formula & space group & system & theory & remark & ω_max(Γ) [cm-1] \\
\hline
Ti2GeSi2 & Immm & - & DFT (PBEsol) & without LO-TO splitting & 469 \\
Mg3Y6Al2In & Immm & shear strain of +3% between the [010] and [001] directions & r2SCAN meta-GGA & without LO-TO splitting & 253 \\
NaLi2BrI2 & I4/mmm & at 1 GPa & r2SCAN meta-GGA & without LO-TO splitting & 192 \\
Zr2TaNbGe2 & Immm & +3% (001) biaxial strain, out-of-plane dimension fixed & PET-OMat-S (machine-learned potential) & without LO-TO splitting & 229 \\
zinc metagermanate ilmenite & - & - & DFT (PBEsol) & without LO-TO splitting & 679 \\
In4P2AsSb & P3m1 & - & DFT-LDA & without LO-TO splitting & 319 \\
Au4InSn3 & Pmm2 & on the lattice of Au4AgSn3 & PET-MAD-S 1.6 (machine-learned potential) & without LO-TO splitting & 178 \\
KLaSnF6 & P3 & - & PET-MAD-S 1.6 (machine-learned potential) & without LO-TO splitting & 391 \\
LaPdGe2Si & I4mm & - & MACE-MPA-0 (machine-learned potential) & without LO-TO splitting & 302 \\
CaZnSi & P4/nmm & - & DFT-LDA & without LO-TO splitting & 290 \\
ReB2-type ruthenium diboride & - & uniaxial strain ε = +1% along [0001] & HSE06 hybrid DFT & without LO-TO splitting & 721 \\
SrAg2Ga & R-3m & uniaxial strain ε = -1.6% along [1-100] & r2SCAN meta-GGA & without LO-TO splitting & 177 \\
InAl6P7 & Imm2 & - & MACE-MPA-0 (machine-learned potential) & without LO-TO splitting & 449 \\
Sc6Bi2SbS3 & C2/m & - & r2SCAN meta-GGA & without LO-TO splitting & 296 \\
cobalt monoboride & Pnma & +0.8% (001) biaxial strain & MACE-MPA-0 (machine-learned potential) & without LO-TO splitting & 638 \\
Pb6CdSTe6 & R3m & - & DFT (PBEsol) & without LO-TO splitting & 186 \\